Calculated properties

Q: What does PBEsol give for tetragonal scandium arsenide Sc₂As (P4/nmm, tetragonal)?
A: The formation energy per atom is -1.0 eV/atom.

Q: What does optB88-vdW give for aluminum replacing zinc (AlZn) (site 1 of 2) in orthorhombic intermetallic Ca₂Zn₃ (Immm, orthorhombic) (Al doping level: 16.7%)?
A: The mean density of states in a window of roughly ±0.4 eV centred on E_F is 0.540 states/eV per atom.

Task: estimate the SevenNet-l3i5 (machine-learned potential) result for trigonal thallium mercury gallium fluoride TlHgGaF₆ (P312, trigonal).
Answer: bulk modulus K 29 GPa

Q: What does r2SCAN give for orthorhombic Hf₄CN(010) surface (Cmmm, orthorhombic) (11.3 Å thin film)?
A: The mean density of states in a window of roughly ±0.2 eV centred on E_F is 0.643 states/eV per atom.

Task: estimate the WC result for rhombohedral cesium potassium cadmium phosphide Cs₂K₂CdP₂ (R3̄m, rhombohedral).
Answer: average volume per atom 39 Å3/atom

Q: What does LC-ωPBE+SOC give for boron replacing aluminum (BAl) (site 3 of 4) in monoclinic In₃Al₄P₆As (Cm, monoclinic) (1 in every 12 substituted)?
A: The theoretical maximum gap around the Fermi energy is 6.262 eV and the theoretical E_gap (HOMO-LUMO) is 6.262 eV.

Task: estimate the HSE06+BSE result for SbAlO3 (R3m).
Answer: refractive index at λ = 589 nm from the Bethe–Salpeter equation 2.390

Task: estimate the r2SCAN result for rhombohedral rubidium palladium fluoride RbPdF₆(112̄0) surface (R3̄m, rhombohedral) (11.6 Å thin film).
Answer: E_vac − E_F 9.1 eV

Task: estimate the N12 result for a neutral native fluorine interstitial (Fᵢ) in orthorhombic strontium lead fluoride Sr₅Pb₃F (Fmmm, orthorhombic) (36-site supercell).
Answer: mean density of states in a window of roughly ±0.4 eV centred on E_F 0.557 states/eV per atom

Task: estimate the BEEF-vdW result for platinum replacing ruthenium (PtRu) in cubic intermetallic TaRuCoZn (F4̄3m, cubic) (1 in every 8 substituted).
Answer: substitution energy E_sub 0.0 eV

Q: What does rev-vdW-DF2 give for tetragonal intermetallic MgPdGa(100) surface (I4mm, tetragonal) (8.1 Å thin film)?
A: The E_vac − E_F is 4.0 eV.

Q: What does r2SCAN+rVV10 give for tetragonal intermetallic Rh₂PdSn(100) surface (I4/mmm, tetragonal) (6.1 Å thin film) (remark: doubtful: it includes the strain energy of another functional's geometry)?
A: The E_surf is 2.0 J/m^2.

Q: What does r2SCAN give for orthorhombic LaCoGe₂Si (Fmm2, orthorhombic)?
A: The θ_D from the mean sound velocity is 389.6 K.

Q: What does OFR2 give for orthorhombic iridium palladium germanide IrPdGe₂(100) surface (Pmn2₁, orthorhombic) (7.3 Å thin film)?
A: The mean density of states in a window of roughly ±0.2 eV centred on E_F is 0.511 states/eV per atom.

Q: What does PBEsol give for orthorhombic In₄AlPSb₄ (Imm2, orthorhombic)?
A: The mean density of states in a window of roughly ±0.2 eV centred on E_F is 0.015 states/eV per atom.

Q: What does MACE-MPA-0 (machine-learned potential) give for antimony replacing tin (SbSn) in NiAs-type SnCu (1 in every 16 substituted)?
A: The substitution energy E_sub is 0.0 eV.